Simulation summary

[r2SCAN] intermetallic Sc₅Co₂Ni (I4/mcm, no. 140): net moment = 0.04 μB/atom
[r2SCAN] MnFe2Pt9 (P4/mmm): states at Fermi level with spin-orbit coupling = 0.58 per eV per atom, cohesive energy with spin-orbit coupling = 5.25 eV/atom
[r2SCAN+rVV10 shifted to the HSE06 gap] CsAgCu2Se2 (C2/m): refractive index at 589 nm (along c) = 2.26, refractive index at 589 nm (along a) = 2.49, refractive index at 589 nm (along b) = 2.60
[r2SCAN] intermetallic HfNiIrAl (F4̄3m, no. 216): cohesive energy with spin-orbit coupling = 6.00 eV/atom
[r2SCAN] intermetallic ZrZn₁₁Al (C2/m, no. 12): resistivity times mean free path along worst axis = 21.4 ×10⁻¹⁶ Ω m²
[r2SCAN] silver vanadium fluoride AgV₂F₁₁ (I4/mcm, no. 140): mean electron mass = 35.00 m_e
[r2SCAN] intermetallic FeNi₁₂Sn₃ (P4/mmm, no. 123): calculated band gap with spin-orbit coupling = 0.00 eV
[r2SCAN] vanadium chromium boride VCrB₄ (P6/mmm, no. 191): interband ε2 (0.5 eV) = 62, interband ε2 (0.75 eV) = 58, interband ε2 (1 eV) = 46, interband ε2 (1.25 eV) = 44, interband ε2 (1.5 eV) = 33, interband ε2 (2 eV) = 21
[r2SCAN] iron antimonide Fe₂Sb₃ (R3̄c, no. 167): log moment slope with log volume = 1.28, hydrostatic bulk modulus = 68.9 GPa
[r2SCAN+rVV10] PdNb₂Se₂S₄ (C2/m, no. 12): elastic constant (C46) = -2.3 GPa
[r2SCAN] tantalum cobalt boride TaCo₂B₂ (P2₁/m, no. 11): resistivity times mean free path along worst axis = 17.7 ×10⁻¹⁶ Ω m²
[r2SCAN+rVV10] potassium thallium magnesium bromide KTlMgBr₄ (P2₁/m, no. 11): energy of formation = -1.54 eV/atom
[r2SCAN] Cm₂S₃ (Pnma, no. 62): volume = 23.0 Å³/atom
[r2SCAN] magnesium iridium arsenide MgIrAs (P6̄2m, no. 189): density = 10.1 g/cm³
[r2SCAN] sodium silver indium fluoride NaAg₂InF₆ (P2₁/c, no. 14): field gradient Vzz (In) = 1.41 ×10²¹ V/m², field gradient's asymmetry (In) = 0.86, quadrupole coupling size (In) = 26.3 MHz, highest NQR line (In) = 4.11 MHz
[r2SCAN] lithium tin sulfide Li₄Sn₃S₈ (R3̄m, no. 166): hole mass (in the ab plane) = 1.2 m_e, hole mass (along c) = 2.5 m_e
[r2SCAN] barium americium osmium oxide Ba₂AmOsO₆ (Fm3̄m, no. 225): states at the Fermi level = 0.081 per eV per atom
[r2SCAN+rVV10] chromium tantalum telluride CrTaTe₄ (C2/m, no. 12): electrons per atom (filled shells, Te 5p) = 4.3, band centre from the Fermi level (filled shells, Te 5p) = -3.02 eV
[r2SCAN] intermetallic Ba₆RhPd (P3̄1c, no. 163): net moment = 0.06 μB/atom
[r2SCAN+U] CuGeTeO₆ (C2/c, no. 15): net moment = 0.00 μB/atom
[r2SCAN] intermetallic NiRuIn₂ (P4/mmm, no. 123): colour CIELAB (L*) = 74, colour CIELAB (a*) = 0.00, colour CIELAB (b*) = 5, colour CIELAB (C*) = 5
[r2SCAN] niobium vanadium germanide Nb₃V₂Ge₃ (P6₃/mcm, no. 193): plasma frequency = 2.04 eV, rms Fermi velocity = 2.09 ×10⁵ m/s, resistivity times mean free path = 27.2 ×10⁻¹⁶ Ω m², lowest plasma frequency = 1.83 eV, highest plasma frequency = 2.40 eV, resistivity times mean free path along best axis = 21.1 ×10⁻¹⁶ Ω m²
[r2SCAN] YCu2F6 (C2/m): calculated whole band gap of the insulating spin = 3.27 eV
[r2SCAN+U shifted to the HSE06 gap] V₄LiOF₁₁ (P1, no. 1): refractive index at 589 nm (at 45° from a) = 1.64, refractive index at 589 nm (nearly perpendicular to the ab plane) = 2.14, refractive index at 589 nm (at 45° from b) = 2.27